First-principles data

We ran HSE06 ΔSCF on an O atom (bonded to 1 Si at 1.62 Å and 2 Hf at 2.19 to 2.23 Å; 2.3 Å from the defect's centre; at the interface) at an O vacancy (charge +1; spin moment 1 μB; 0.7 Å into the monoclinic HfO2 from the interface) in a stack of monoclinic-phase (001) HfO$_{2}$ on top of a-SiO$_{2}$ (remark: atoms' shifts narrowly missed their lab check; one small model of the interface; the mean of any spin-split line) and found that its ΔE$_{B}$(O 1s) relative to the average inside defect-free monoclinic HfO$_{2}$ is 1.46 eV.
When an O atom (neighbours Ga at 1.78 Å (which has 3 O), Zn at 2.01 Å (5 O), In at 2.12 Å (5 O); 2.69 Å from the defect) at an O vacancy holding one H (charge +1; as H on metal; the missing O was bonded to 2 Ga and 1 Zn; nearest metals Ga at 1.8 Å, Ga at 1.9 Å, Zn at 2.2 Å, Ga at 2.9 Å and Zn at 3.4 Å) in amorphous phase of In-Ga-Zn-O with 1:3:2 cation stoichiometry is calculated with r2SCAN ΔSCF (remark: not checked against measurements; a learned potential made the glass; without the cell's charged background, about 0.2 eV higher per unit of positive charge), the O 1s binding energy relative to the average for oxygen in the defect-free film is 0.01 eV.
When an O atom (bonded to C, and to Hf of the surface; one of 3 alike) of intact adsorbed dicobalt hexacarbonyl tert-butylacetylene on HfO$_{2}$($\bar{1}$11) (monoclinic, hydroxylated, 2.3 terminal OH nm⁻² + 2.3 bridging OH nm⁻²) (coverage 0.76 per nm²) is calculated with r2SCAN ΔSCF on r2SCAN+rVV10 geometries (remark: not checked against measurements; less sure, as electrons probably drifted into a level that the hole pulls down), the core-level O 1s binding-energy shift (relative to O bonded to C in gaseous CCTBA) is -0.15 eV and the final-state (screening) part of the O 1s shift (relative to O bonded to C in gaseous CCTBA) is -1.04 eV.
We ran HSE06 ΔSCF on r2SCAN+rVV10 geometries on an O atom (bonded to C, and to Zr of the surface; one of 2 alike) of intact adsorbed CO2 on bare monoclinic-phase ZrO$_{2}$ ($\bar{1}$11) substrate (coverage 0.75 per nm²) (remark: not checked against measurements) and found that its ΔBE(O 1s) vs. O bonded to C in CO$_{2}$(g) is -4.95 eV.
We ran r2SCAN ΔSCF on an O atom (neighbours Ga at 1.85 Å (which has 4 O), Ga at 1.90 Å (4 O), Ga at 1.94 Å (3 O); 2.88 Å from the defect) at an O vacancy (charge 0; the missing O was bonded to 2 Ga and 1 Zn; nearest metals Ga at 1.6 Å, Ga at 1.7 Å, Zn at 2.6 Å, Ga at 3.0 Å and Ga at 3.3 Å) in amorphous Ga-Zn mixed oxide with a molar Ga-to-Zn ratio of 5:1 (remark: not checked against measurements; a learned potential made the glass) and found that its O 1s binding energy relative to the average for oxygen in the defect-free film is 0.45 eV.
We ran HSE06 ΔSCF on r2SCAN geometries on the vacancy-Ti pair (V$_\text{Ga}$–Ti$_\text{Ga}$) in beta-gallium oxide (#12) (charge -2, on the Ga site with 4 O at 1.84 to 1.87 Å, atom: O with 3 Ga at 1.89 to 1.94 Å, 2.0 Å from the defect) (remark: such values missed their lab check) and found that its O 1s core-level shift relative to the same site in the perfect crystal is -1.94 eV and its O 1s core-level shift with respect to the site-averaged pristine bulk value is -1.84 eV.
We ran LAK ΔSCF on r2SCAN geometries on an O atom (of a hydroxyl; neighbours In at 2.18 Å (which has 6 O), In at 2.23 Å (5 O), In at 2.32 Å (5 O); H at 0.998 Å; 1.0 Å from the defect) at interstitial H (charge +1; as a hydroxyl; nearest metals In at 2.6 Å, Ga at 2.7 Å, In at 2.7 Å, In at 2.9 Å and In at 3.0 Å) in amorphous phase of In-Ga-Zn-O with 3:1:1 cation stoichiometry (remark: a learned potential made the glass; without the cell's charged background, about 0.2 eV higher per unit of positive charge) and found that its O 1s binding energy relative to the average for oxygen in the defect-free film is 1.84 eV.
When an O atom (bonded to 1 Si at 1.63 Å, 1 Hf at 2.08 Å and 1 Zr at 2.34 Å; 3.2 Å from the defect's centre; at the interface) at an O vacancy with added F (charge 0; spin moment 1 μB; 0.7 Å into the orthorhombic Hf0.5Zr0.5O2 from the interface) in a stack of orthorhombic Hf0.5Zr0.5O2(100) on amorphous SiO2 is calculated with HSE06 ΔSCF (remark: atoms' shifts narrowly missed their lab check; one small model of the interface; the alloy is an ordered stand-in; the mean of any spin-split line), the oxygen 1s binding-energy shift relative to the mean line inside defect-free orthorhombic Hf$_{0.5}$Zr$_{0.5}$O$_{2}$ is 0.28 eV.
When an O atom (bonded to 3 Al at 1.72 to 1.93 Å; 2.9 Å from the defect's centre; 2.9 Å into the amorphous Al2O3 from the interface) at an O vacancy with 2 N in place of 2 O beside it (charge +3; spin moment 1 μB; 0.5 Å into the amorphous Al2O3 from the interface) in a stack of amorphous Al2O3 on amorphous InGaZnO4 is calculated with HSE06 ΔSCF (remark: atoms' shifts narrowly missed their lab check; one small model of the interface; the mean of any spin-split line; includes a wider rearrangement of the stack; an unsure alignment; atoms move off their sites), the ΔE$_{B}$(O 1s) referenced to the average line position inside the a-Al$_{2}$O$_{3}$ layer without the defect is 0.95 eV.
When an O atom (bonded to 2 Al at 1.79 to 1.80 Å and 1 Zn at 1.92 Å; bonded to the added Zn; 2.4 Å into the amorphous Al2O3 from the interface) at Zn on Al's site (charge -1; 2.1 Å into the amorphous Al2O3 from the interface) in a stack of amorphous InGaZn$_{4}$O$_{7}$ with an amorphous Al$_{2}$O$_{3}$ overlayer is calculated with r2SCAN ΔSCF on HSE06 geometries (remark: atoms' shifts narrowly missed their lab check; one small model of the interface), the O 1s BE shift vs. the same atom without the defect is -1.00 eV.
We ran HSE06 ΔSCF on r2SCAN geometries on an O atom (neighbours Zn at 1.83 Å (which has 3 O), Zn at 1.95 Å (5 O), Zn at 1.97 Å (4 O); 2.78 Å from the defect) at interstitial H (charge -1; as H on metal; nearest metals In at 1.8 Å, In at 2.7 Å, Zn at 2.8 Å, Zn at 2.9 Å and Zn at 3.5 Å) in amorphous phase of In-Ga-Zn-O with 2:1:1 cation stoichiometry (remark: not checked against measurements; a learned potential made the glass; usually not the lowest form at this charge; without the cell's charged background, about 0.2 eV higher per unit of positive charge) and found that its O 1s binding energy relative to the average for oxygen in the defect-free film is -0.72 eV.
We ran HSE06 ΔSCF on an O atom (bonded to 2 Si at 1.60 to 1.64 Å with an angle of 123°; 3.5 Å from the defect's centre; 5.9 Å into the amorphous SiO2 from the other interface) at an O vacancy (charge 0; 5.7 Å into the amorphous SiO2 from the interface) in a stack of amorphous SiO2 on amorphous InGaZnO4 (model 2) (remark: atoms' shifts narrowly missed their lab check; one small model of the interface) and found that its O 1s BE shift vs. the same atom without the defect is -0.04 eV.
We ran PBEsol ΔSCF on r2SCAN geometries on an O atom (bonded to 2 Hf at 2.01 to 2.18 Å and 1 Ta at 2.03 Å; 2.2 Å from the defect's centre; 2.1 Å into the amorphous HfO2 from the electrode's outer plane) at interstitial H (1.8 Å into the amorphous HfO2 from the electrode's outer plane) in a stack of amorphous HfO$_{2}$ film with TaN(001) top and bottom electrodes and 4.8 × 10¹⁴ cm⁻² of extra oxygen (remark: atoms' shifts narrowly missed their lab check; one small model of the interface; the stack has a lower, rebuilt form; the shift's zero is unsure by a few tenths of an eV) and found that its O 1s CLS vs. the mean BE 3–5.5 Å from the metal in defect-free a-HfO$_{2}$ is -0.63 eV, its initial-state part of the O 1s XPS chemical shift, measured from the mean line position 3–5.5 Å away from the metal in amorphous HfO$_{2}$ with the defect absent is -0.33 eV and its O 1s ΔBE, final-state part (ref. mean line 3–5.5 Å from the metal in defect-free a-HfO$_{2}$) is -0.30 eV.
We ran r2SCAN ΔSCF on r2SCAN+rVV10 geometries on an O atom (bonded to H and C, and to La of the surface; donating an H bond to O) of intact adsorbed acetylacetone (enol) on hydroxylated hexagonal La2O3(0001), with 10.0 OH per nm² (coverage 0.83 per nm²) (remark: not checked against measurements; one of several forms of this termination; the surface is metastable, as it has a lower form; at best metastable, as a reacted form is lower; a bond of the surface opens; a little less sure, as it converged slowly) and found that its O 1s XPS binding-energy shift w.r.t. O bonded to H and C in gas-phase 2,4-pentanedione (Hacac) is -3.06 eV and its final-state (screening) part of the O 1s shift (relative to O bonded to H and C in gaseous Hacac) is -1.28 eV.
We ran PBEsol ΔSCF on HSE06+D3(BJ) geometries on an O atom (bonded to 3 Hf at 2.02 to 2.20 Å; 2.2 Å from the defect's centre; 4.1 Å into the amorphous HfO2 from the interface) at an O vacancy (charge +2; 3.2 Å into the amorphous HfO2 from the interface) in a stack of amorphous HfO$_{2}$/monolayer WS$_{2}$ stack (remark: atoms' shifts narrowly missed their lab check; one small model of the interface) and found that its ΔE$_{B}$(O 1s) referenced to the average line position inside the a-HfO$_{2}$ layer without the defect is 0.73 eV, its initial-state term of the O 1s XPS chemical shift, measured from the mean peak position within the amorphous HfO$_{2}$ layer of the model without the defect is 0.83 eV and its core-hole relaxation contribution to the O 1s chemical shift vs. the defect-free a-HfO$_{2}$ interior average is -0.10 eV.
We ran r2SCAN ΔSCF on an O atom (neighbours Ga at 1.86 Å (which has 4 O), Ga at 1.90 Å (5 O), In at 2.10 Å (6 O)) in amorphous In-Ga mixed oxide with a molar In-to-Ga ratio of 1:1 (defect-free, quenched sample 7) (remark: not checked against measurements; a learned potential made the glass) and found that its O 1s binding energy relative to the average for oxygen in the defect-free film is -0.20 eV.
When an O atom (neighbours Ga at 1.93 Å (which has 4 O), Zn at 1.95 Å (4 O), Zn at 2.00 Å (4 O), Zn at 2.11 Å (5 O); 1.43 Å from the defect) at an O vacancy (charge +2; the missing O was bonded to 1 Ga and 3 Zn; nearest metals Ga at 1.8 Å, Zn at 2.2 Å, Zn at 2.3 Å, Zn at 2.3 Å and Zn at 3.1 Å) in amorphous Ga-Zn mixed oxide with a molar Ga-to-Zn ratio of 1:2 is calculated with r2SCAN ΔSCF (remark: not checked against measurements; a learned potential made the glass; without the cell's charged background, about 0.2 eV higher per unit of positive charge), the O 1s binding energy relative to the average for oxygen in the defect-free film is 0.60 eV.
We ran r2SCAN ΔSCF on r2SCAN+rVV10 geometries on an O atom (in CHO2; bonded to C, and to In of the surface; one of 2 alike) of reacted HCOOH (split into CHO2 (on In) and H (on O)) on fluorinated bixbyite In$_{2}$O$_{3}$(111) slab with 3.4 bridge-site F atoms per nm² of surface (coverage 0.56 per nm²) (remark: not checked against measurements; other products may be lower) and found that its ΔBE(O 1s) vs. O bonded to C in HCOOH(g) is -1.24 eV, its O 1s CLS in the initial-state approximation, relative to O bonded to C in isolated HCOOH molecules is 0.81 eV and its final-state effect on the O 1s core-electron binding energy shift from O bonded to C in gaseous HCOOH is -2.05 eV.
We ran r2SCAN ΔSCF on the O atom (of those within 4 Å) whose 1s level changes most at an O vacancy holding one H (charge +1) in amorphous phase of In-Ga-Zn-O with 1:4:1 cation stoichiometry (remark: not checked against measurements; a learned potential made the glass; without the cell's charged background, about 0.2 eV higher per unit of positive charge; some sites include a lasting rearrangement of the glass) and found that its mean O 1s binding energy of 24 sites minus that of all O atoms in the defect-free film is 0.37 eV, its O 1s binding energy minus its mean over O atoms in the defect-free film, lowest of 24 sites is -0.53 eV, its ΔBE(O 1s) relative to the O mean in the defect-free film (max of 24 sites) is 1.03 eV, its ΔBE(O 1s) vs. the defect-free film's O mean, avg. of the 3 sites bonded to 2 Ga + 1 Zn is -0.12 eV and its O 1s core-level shift (CLS) averaged over the 9 sites with 3 Ga as bonded neighbours and referenced to the mean O binding energy in the defect-free film is 0.56 eV.
We ran r2SCAN ΔSCF on HSE06 geometries on an O atom (bonded to 2 Si at 1.61 to 1.62 Å with an angle of 124°; 5.2 Å from the defect's centre; 2.7 Å into the amorphous SiO2 from the interface) at an O vacancy (charge 0; 0.5 Å into the amorphous Al2O3 from the interface) in a stack of amorphous SiO$_{2}$ with an amorphous Al$_{2}$O$_{3}$ overlayer (remark: atoms' shifts narrowly missed their lab check; one small model of the interface) and found that its O 1s BE shift vs. the same atom without the defect is -0.05 eV.
When an O atom (neighbours Zn at 1.98 Å (which has 4 O), Zn at 2.09 Å (4 O), In at 2.10 Å (4 O), Zn at 2.13 Å (3 O); 2.38 Å from the defect) at an O vacancy with one H 2.5 Å away (charge -1; as H on metal; the missing O was bonded to 1 In and 3 Zn; the metals nearest to the vacant site are In at 1.6 Å, Zn at 1.8 Å, Zn at 1.8 Å, Zn at 2.1 Å and In at 3.4 Å) in amorphous In-Zn mixed oxide with a molar In-to-Zn ratio of 1:2 is calculated with LAK ΔSCF on r2SCAN geometries (remark: not checked against measurements; a learned potential made the glass; it may ionize in a larger cell; metals trap two of the electrons, and in HSE06 such forms are almost never as stable as charge +1; without the cell's charged background, about 0.2 eV higher per unit of positive charge), the O 1s binding energy relative to the average for oxygen in the defect-free film is 0.02 eV.
When an O atom (neighbours Zn at 1.96 Å (which has 5 O), Zn at 2.00 Å (4 O), In at 2.10 Å (5 O), In at 2.35 Å (6 O)) in amorphous In-Zn oxide (In:Zn = 1:5) (defect-free, quenched sample 6) is calculated with LAK ΔSCF on r2SCAN geometries (remark: not checked against measurements; a learned potential made the glass), the O 1s binding energy relative to the average for oxygen in the defect-free film is -0.25 eV.
When an O atom (in ClH2NOV; bonded to V; accepting 2 H bonds from O) of the adsorbed product of the step O-VOCl2* + NH3 → O-VOCl(NH2)* + HCl (earlier: VOCl3 binds at O-H and loses Cl as HCl) on α-cristobalite SiO2(101) with 4.9 single silanols per nm² (coverage 0.61 per nm²) is calculated with r2SCAN ΔSCF on r2SCAN+rVV10 geometries (remark: not checked against measurements; the product may have lower forms), the ΔBE(O 1s) vs. O bonded to V in VOCl$_{3}$(g) is -1.13 eV, the O 1s CLS in the initial-state approximation, relative to O bonded to V in isolated VOCl$_{3}$ molecules is -0.51 eV and the final-state effect on the O 1s core-electron binding energy shift from O bonded to V in gaseous VOCl$_{3}$ is -0.62 eV.
We ran LAK ΔSCF on r2SCAN geometries on an O atom (neighbours Ga at 1.85 Å (which has 4 O), Ga at 1.85 Å (4 O), Zn at 2.21 Å (4 O), Zn at 2.36 Å (5 O)) in amorphous Ga-Zn oxide (Ga:Zn = 1:1) (defect-free, quenched sample 4) (remark: not checked against measurements; a learned potential made the glass) and found that its O 1s binding energy relative to the average for oxygen in the defect-free film is 0.10 eV.
We ran LAK ΔSCF on r2SCAN geometries on an O atom (neighbours In at 2.03 Å (which has 4 O), Zn at 2.07 Å (5 O), In at 2.08 Å (5 O); 2.81 Å from the defect) at an O vacancy (charge 0; the missing O was bonded to 4 In; nearest metals In at 2.0 Å, In at 2.1 Å, In at 2.5 Å, In at 2.7 Å and Ga at 3.4 Å) in amorphous In-Ga-Zn oxide (In:Ga:Zn = 4:1:1) (remark: not checked against measurements; a learned potential made the glass) and found that its O 1s binding energy relative to the average for oxygen in the defect-free film is 0.13 eV.